Simulation summary

- Si(100)-(2×1), with one NH2 and one H on each dimer, and every NH2 on the same side of the row, etch step (*Si)2(*SiH)Si(NH2) + HF(g) + H2O(g) → (*Si)2SiF(NH2) + *SiH2 + H2O(g) (HF breaking the Si-Si dimer bond, with H2O as the proton's relay), 1.18 nm² cell: transition-state theory on HSE06-D3(BJ)//r2SCAN+rVV10 with a ωB97M-V cluster correction (remark: r2SCAN+rVV10 missed its lab check on barriers) log10 of the rate constant of crossing the barrier in s⁻¹ (from the adsorbed state, 25 °C) -22.6, log10 of the rate constant of crossing the barrier in s⁻¹ (from the adsorbed state, 250 °C) -7.6, log10 of the rate constant of crossing the barrier in s⁻¹ (from the adsorbed state, 600 °C) 0.3